Computed values

- Sr2SnTe3 in #71: HSE06+SOC undoped Seebeck coefficient (900 K) -391 μV/K
- Bi3AsS6 in #36: r²SCAN+SOC (remark: The undoped crystal's own electrons and holes change the coefficient by 10 μV/K or more up to 10¹⁸ per cm³ at 900 K, and the second set's often at heavier doping and lower temperature too. Those values hang on the gap, and on giving electrons and holes the same relaxation time. r2SCAN usually makes a gap too narrow. HSE06 gives these bands a gap of 1.38 eV) undoped Seebeck coefficient (a, 600 K) -358 μV/K, undoped Seebeck coefficient (a, 900 K) -207 μV/K, undoped Seebeck coefficient (b, 600 K) 606 μV/K, undoped Seebeck coefficient (b, 900 K) 398 μV/K, undoped Seebeck coefficient (c, 600 K) -284 μV/K, undoped Seebeck coefficient (c, 900 K) -142 μV/K